a free-standing (100) film of 2 cation layers cut from polar orthorhombic (Pca21) HfO2, polar axis c, with 2 × (O replaced by 2 F) on each face per 25 Å² cell
functional: r²SCAN+rVV10
remark: not checked against measurements
ratio of mid-film to bulk polar displacement along the bulk polar direction: 102 %
modulus of the in-plane polar displacement u_IP (cations relative to anions, slab centre): 0.293 angstrom
magnitude of the out-of-plane cation–anion polar displacement at the film center: 0.000 angstrom

freestanding (010)-oriented Hf0.5Zr0.5O2 thin film 6 cation layers thick, cut from the ferroelectric orthorhombic Pca2_1 phase, polar axis: c, cation order: alternating Hf/Zr planes, biaxial strain: +1.5%, adsorbates: none
functional: r²SCAN+rVV10
remark: not checked against measurements; it may have no barrier to the lower form; only metastable
ratio of mid-film to bulk polar displacement along the bulk polar direction: 115 %
modulus of the in-plane polar displacement u_IP (cations relative to anions, slab centre): 0.316 angstrom
magnitude of the out-of-plane cation–anion polar displacement at the film center: 0.000 angstrom

freestanding (011)-oriented ZrO2 thin film 8 cation layers thick, cut from the ferroelectric orthorhombic Pca2_1 phase, polar c axis, coverage of 3 HCl per 38 Å² on each face
functional: r²SCAN+rVV10
remark: not checked against measurements; it may have no barrier to the lower form; only metastable
ratio of mid-film to bulk polar displacement along the bulk polar direction: 36 %
modulus of the in-plane polar displacement u_IP (cations relative to anions, slab centre): 0.100 angstrom
polar displacement of cations relative to anions at the film center, toward the positive surface: 0.048 angstrom